{"formula": "K2Ga2O2TeS", "sg": "Pmm2, no. 25", "xc": "r2SCAN+rVV10", "remark": "doubtful: it includes the strain energy of another functional's geometry", "formation energy from the elements [eV/atom]": -1.25}
{"formula": "UPSe", "sg": "P4/nmm, no. 129", "xc": "r²SCAN", "bulk modulus K [GPa]": 86}